When Mo4S4SeTe3 in Pm, no. 6 ((001) plane strained biaxially by +1%) is calculated with r2SCAN+D3(BJ), the conduction-band effective mass is 0.69 mₑ. We ran DFT (PBE) on Hf2ScKO6 in Amm2, no. 38 (remark: doubtful) and found that its conduction-band effective mass is 2.31 mₑ. We ran mBJ on zirconium(IV) iodide in P-43m, no. 215 ((001) plane strained biaxially by +1%) (remark: doubtful) and found that its conduction-band effective mass is 2.25 mₑ. When SiGe3O8 in C2, no. 5 (-1% uniaxial strain parallel to [010]) is calculated with DFT (PBE), the conduction-band effective mass is 0.50 mₑ. When boron nitride in Fmm2, no. 42 (-1% uniaxial strain parallel to [010]) is calculated with DFT-LDA, the conduction-band effective mass is 0.46 mₑ. We ran r2SCAN meta-GGA on Ga2AlSb3 in I-4m2, no. 119 and found that its conduction-band effective mass is 0.06 mₑ. We ran DFT (PBE) on a 2D form of SnSSe (remark: doubtful) and found that its conduction-band effective mass is 0.34 mₑ. When cinnabar mercury(II) telluride (+2% (0001) biaxial strain, out-of-plane dimension fixed) is calculated with DFT (PBEsol), the conduction-band effective mass is 0.41 mₑ. Experimentally, unstrained HgTe (phase not stated) has an electron mass of 0.03 m_e (weighted average over directions). We ran DFT (PBEsol) on InSc2YN4 in P2/m, no. 10 ((001) plane strained biaxially by +2.4%) and found that its conduction-band effective mass is 0.28 mₑ. We ran DFT-LDA on gallium monosulfide in P63mc, no. 186 ([1-100]–[11-20] shear strain: +1.12%) (remark: doubtful) and found that its conduction-band effective mass is 0.17 mₑ. When ScAl2BN4 in Cm is calculated with r2SCAN+rVV10 (remark: doubtful), the conduction-band effective mass is 1.21 mₑ. We ran DFT-LDA on a 2D form of bismuth(III) chloride and found that its conduction-band effective mass is 0.61 mₑ. We ran DFT (PBEsol) on TiPbSr2O6 in P4mm, no. 99 and found that its conduction-band effective mass is 0.30 mₑ. When CsCrP2Se7 in C2 is calculated with DFT (PBE), the conduction-band effective mass is 0.36 mₑ. When AlGa3N4 in C2/m, no. 12 is calculated with DFT-LDA (remark: doubtful), the conduction-band effective mass is 0.28 mₑ. We ran r2SCAN meta-GGA on AlScYN3 in Amm2, no. 38 and found that its conduction-band effective mass is 0.35 mₑ. When GeSi7C8 in Pm, no. 6 (constrained to the SnSi7C8 lattice) is calculated with DFT (PBE) (remark: doubtful), the conduction-band effective mass is 0.36 mₑ. We ran DFT (PBE) on rubidium hexafluorostannate(IV) in P-3, no. 147 ([0001]–[1-100] shear strain: +3.6%) and found that its conduction-band effective mass is 0.71 mₑ. When Al3GaIn2N6 in Cm, no. 8 (-3.6% (001) biaxial strain, out-of-plane dimension fixed) is calculated with DFT (PBE), the conduction-band effective mass is 0.23 mₑ. When t-zirconium oxide (at 2.5 GPa) is calculated with PBE+SOC, the conduction-band effective mass is 0.77 mₑ. When Al2LaYO6 in P-3m1, no. 164 is calculated with DFT-LDA, the conduction-band effective mass is 0.39 mₑ. When Zn2MgO3 in P3m1, no. 156 (at 4 GPa) is calculated with rev-vdW-DF2, the conduction-band effective mass is 0.21 mₑ. When TiSiN2O in Cc is calculated with DFT-LDA (remark: doubtful), the conduction-band effective mass is 3.73 mₑ. When indium orthotantalate in Cmmm, no. 65 (constrained to the InVO4 lattice) is calculated with r2SCAN meta-GGA, the conduction-band effective mass is 0.80 mₑ.